Computed values

DFT-r2SCAN run on CaNb2Ir2 [I4/mmm] finished: magnetization M = 0.00 μB/atom